Simulation summary

formula, space group, case, method, net magnetic moment [μB/atom]
vanadium monotelluride (VTe), "Cmcm, no. 63", "+2% (001) biaxial strain, out-of-plane dimension fixed", DFT-HSE06, 0.0
Zr2FeIn, P4/mmm, -, PBEsol+SOC, 0.2
Cu4O3, I41/amd, -1.6% biaxial strain in the (110) plane, DFT-PBEsol, 0.1
CrMo2C2, "R-3m, no. 166", -, DFT-r2SCAN, 0.4